First-principles data

Compound  Symmetry  Case  Method  Calculated electronic band gap [eV]
BaAu2Si  P63/mmc  -  HISS  0.00
TaMnC  P-62m  -  DFT-r2SCAN  0.00
CoIn2TiO6  R3  +2.25% biaxial strain in the (0001) plane, other dimensions held  DFT-HSE06  2.93
tetragonal NbNi$_{2}$Si$_{4}$Zr  P4mm  -  DFT-PBEsol  0.00